DFT results

crystal	case	functional	remark	Nb 4d character of the orbital vacated on vertical ionization [%]	Nb 5s character of the orbital vacated on vertical ionization [%]	RMS radius of the vertically ionized orbital [Å]
gaseous Nb(NtBu)(NEt2)	name: (tert-butylimido)(diethylamido)niobium	ωB97M-V//ωB97X-D3(BJ)	a ground state's spin is unsure	47	45	1.8